DFT results

At the DFT-r2SCAN level, ScRbO2 (P4/nmm) (3 GPa) shows a ΔH relative to P63/mmc of 68.01 meV atom⁻¹.